Calculated properties

crystal  symmetry  case  theory  largest Te–ligand distance in the first coordination shell [Å]  average transverse strain [%]
Cu<sub>2</sub>GeS<sub>2</sub>Te  Imm2  -1% axial strain in the [010] direction  r²SCAN  2.623  0.264